DFT results

r2SCAN run on non-crystalline In-Ga oxide of metal composition In:Ga = 2:1, O atom (bonded to 3 In and 1 Ga; 2.94 Å from the defect) at an O vacancy with one H 2.6 Å away (charge -1; as H on metal; the missing O was bonded to 3 In and 1 Ga; the metals nearest to the vacant site are In at 1.7 Å, Ga at 2.2 Å, In at 2.2 Å, Ga at 2.5 Å and Ga at 3.5 Å) (remark: such values missed their lab check; a learned potential made the glass; metals trap two of the electrons, and in HSE06 such forms are almost never as stable as charge +1) finished: ¹⁷O quadrupole coupling C_Q (eQV_zz/h) = 2.88 MHz, EFG asymmetry parameter η = 0.20
LAK on r²SCAN geometries run on low-density a-InGaZnO₄ (ρ = 5.24 g/cm³), O atom (bonded to 3 Ga and 1 Zn; to 2 Ga and 1 Zn without the defect; 2.71 Å from the defect) at an O vacancy with one H 2.6 Å away (charge -1; as H on metal; the missing O was bonded to 2 In and 2 Zn; the metals nearest to the vacant site are In at 1.6 Å, In at 2.0 Å, Zn at 2.2 Å, Zn at 2.3 Å and Ga at 3.4 Å) (remark: such values missed their lab check; a learned potential made the glass; metals trap two of the electrons, and in HSE06 such forms are almost never as stable as charge +1) finished: ¹⁷O quadrupole coupling C_Q (eQV_zz/h) = 3.31 MHz
LAK on r²SCAN geometries run on a-In–Ga–Zn–O with cation ratio In:Ga:Zn = 2:1:2, O atom (neighbours Ga at 1.88 Å (which has 4 O), In at 2.06 Å (5 O), In at 2.30 Å (6 O); 2.24 Å from the defect) at an O vacancy (charge +2; the missing O was bonded to 2 In and 1 Ga; nearest metals Ga at 2.0 Å, In at 2.2 Å, In at 2.5 Å, Ga at 3.3 Å and Zn at 3.6 Å) (remark: such values missed their lab check; a learned potential made the glass; includes a lasting rearrangement of the glass) finished: ¹⁷O quadrupole coupling C_Q (eQV_zz/h) = 2.51 MHz, EFG asymmetry parameter η = 0.13
LAK on r²SCAN geometries run on non-crystalline In-Zn oxide of metal composition In:Zn = 2:1, O atom (bonded to 3 In; 2.35 Å from the defect) at an O vacancy (charge +2; the missing O was bonded to 4 In; nearest metals In at 2.1 Å, In at 2.3 Å, In at 2.5 Å, In at 2.6 Å and In at 3.3 Å) (remark: such values missed their lab check; a learned potential made the glass) finished: ¹⁷O quadrupole coupling C_Q (eQV_zz/h) = 4.43 MHz
r²SCAN with semicore states run on non-crystalline In-Zn oxide of metal composition In:Zn = 1:2, O atom (bonded to 3 In and 1 Zn at 1.97 to 2.28 Å), pristine, quenched model 6 (remark: such values missed their lab check; a learned potential made the glass) finished: ¹⁷O quadrupole coupling C_Q (eQV_zz/h) = -2.18 MHz
HSE06 on r²SCAN geometries run on non-crystalline Ga-Zn oxide of metal composition Ga:Zn = 1:1, O atom (bonded to 2 Ga and 1 Zn; 3.20 Å from the defect) at an O vacancy (charge 0; the missing O was bonded to 2 Ga and 1 Zn; nearest metals Ga at 1.5 Å, Ga at 1.7 Å, Zn at 2.5 Å, Ga at 3.5 Å and Ga at 3.8 Å) (remark: such values missed their lab check; a learned potential made the glass) finished: ¹⁷O quadrupole coupling C_Q (eQV_zz/h) = 4.20 MHz
r2SCAN run on a-In–Ga–Zn–O with cation ratio In:Ga:Zn = 2:3:1, O atom (bonded to 1 In and 2 Ga; 3.09 Å from the defect) at an O vacancy holding one H (charge +1; as H on metal; the missing O was bonded to 3 In; nearest metals In at 2.0 Å, In at 2.1 Å, In at 2.4 Å, Ga at 3.1 Å and Zn at 3.3 Å) (remark: such values missed their lab check; a learned potential made the glass) finished: ¹⁷O quadrupole coupling C_Q (eQV_zz/h) = 5.93 MHz, EFG asymmetry parameter η = 0.14
r2SCAN run on non-crystalline Ga-Zn oxide of metal composition Ga:Zn = 2:1, O atom (bonded to 3 Ga; 2.54 Å from the defect) at an O vacancy holding two H (charge 0; as two H on metals; the missing O was bonded to 2 Ga and 2 Zn; nearest metals Zn at 1.7 Å, Ga at 2.0 Å, Ga at 2.2 Å, Zn at 2.4 Å and Zn at 3.5 Å) (remark: such values missed their lab check; a learned potential made the glass) finished: ¹⁷O quadrupole coupling C_Q (eQV_zz/h) = 5.72 MHz, EFG asymmetry parameter η = 0.46
r2SCAN run on a-In–Ga–Zn–O with cation ratio In:Ga:Zn = 1:4:1, O atom (bonded to 3 Ga; 2.89 Å from the defect) at an O vacancy holding one H (charge +1; as H on metal; the missing O was bonded to 1 In and 2 Ga; nearest metals Ga at 2.1 Å, In at 2.5 Å, Ga at 2.6 Å, Ga at 3.2 Å and Ga at 3.4 Å) (remark: such values missed their lab check; a learned potential made the glass) finished: ¹⁷O quadrupole coupling C_Q (eQV_zz/h) = 4.92 MHz, EFG asymmetry parameter η = 0.56
r²SCAN with semicore states run on a-In–Ga–Zn–O with cation ratio In:Ga:Zn = 3:2:1, O atom (bonded to 1 In and 2 Ga at 1.86 to 2.09 Å), pristine, quenched model 5 (remark: such values missed their lab check; a learned potential made the glass) finished: ¹⁷O quadrupole coupling C_Q (eQV_zz/h) = 4.81 MHz
HSE06 on r²SCAN geometries run on a-In–Ga–Zn–O with cation ratio In:Ga:Zn = 3:1:2, O atom (bonded to 2 In and 1 Ga; 3.81 Å from the defect) at interstitial H (charge -1; as a hydroxyl; nearest metals Ga at 2.4 Å, Ga at 2.5 Å, In at 2.6 Å, In at 2.7 Å and Zn at 3.2 Å) (remark: such values missed their lab check; a learned potential made the glass; it may ionize in a larger cell; metals trap two of the electrons, and in HSE06 such forms are almost never as stable as charge +1) finished: ¹⁷O quadrupole coupling C_Q (eQV_zz/h) = 4.36 MHz
LAK on r²SCAN geometries run on a-In–Ga–Zn–O with cation ratio In:Ga:Zn = 3:1:1, O atom (bonded to 3 In and 1 Zn; 2.91 Å from the defect) at an O vacancy holding one H (charge -1; as H on metal; the missing O was bonded to 2 In and 2 Zn; nearest metals Zn at 1.9 Å, In at 2.2 Å, In at 2.3 Å, Zn at 2.3 Å and Zn at 3.0 Å) (remark: such values missed their lab check; a learned potential made the glass; it may ionize in a larger cell; metals trap two of the electrons, and in HSE06 such forms are almost never as stable as charge +1) finished: ¹⁷O quadrupole coupling C_Q (eQV_zz/h) = 2.21 MHz
r2SCAN run on a-In–Ga–Zn–O with cation ratio In:Ga:Zn = 2:1:3, O atom (bonded to 2 In and 2 Zn; 3.33 Å from the defect) at an O vacancy holding one H (charge -1; as H on metal; the missing O was bonded to 2 In and 2 Zn; nearest metals Zn at 1.8 Å, Zn at 1.9 Å, In at 2.4 Å, In at 3.1 Å and Zn at 3.5 Å) (remark: such values missed their lab check; a learned potential made the glass; the structure isn't a minimum in HSE06; it may ionize in a larger cell; metals trap two of the electrons, and in HSE06 such forms are almost never as stable as charge +1) finished: ¹⁷O quadrupole coupling C_Q (eQV_zz/h) = 3.57 MHz, EFG asymmetry parameter η = 0.70
HSE06 on r²SCAN geometries run on a-In–Ga–Zn–O with cation ratio In:Ga:Zn = 1:3:6, O atom (bonded to 4 Zn; 3.72 Å from the defect) at an O vacancy holding two H (charge +2; as one H on metal and a hydroxyl; the missing O was bonded to 2 Ga and 1 Zn; nearest metals Ga at 1.8 Å, Ga at 1.9 Å, Zn at 2.6 Å, Zn at 3.2 Å and Ga at 3.4 Å) (remark: such values missed their lab check; a learned potential made the glass) finished: ¹⁷O quadrupole coupling C_Q (eQV_zz/h) = 1.35 MHz
LAK on r²SCAN geometries run on non-crystalline In-Zn oxide of metal composition In:Zn = 1:5, O atom (bonded to 4 Zn; 3.13 Å from the defect) at an O vacancy (charge +2; the missing O was bonded to 1 In and 2 Zn; nearest metals In at 2.1 Å, Zn at 2.3 Å, Zn at 2.4 Å, Zn at 3.1 Å and Zn at 3.1 Å) (remark: such values missed their lab check; a learned potential made the glass) finished: ¹⁷O quadrupole coupling C_Q (eQV_zz/h) = -2.87 MHz
LAK on r²SCAN geometries run on non-crystalline In-Ga oxide of metal composition In:Ga = 3:1, O atom (bonded to 3 In and 1 Ga; 2.72 Å from the defect) at an O vacancy holding one H (charge +1; as H on metal; the missing O was bonded to 3 In and 1 Ga; nearest metals Ga at 1.8 Å, In at 2.2 Å, In at 2.3 Å, In at 2.8 Å and Ga at 3.4 Å) (remark: such values missed their lab check; a learned potential made the glass) finished: ¹⁷O quadrupole coupling C_Q (eQV_zz/h) = 2.19 MHz